Q: What does PBE give for Nb2SnB2 (#187)?
A: The average volume per atom is 13.7 Å³ per atom.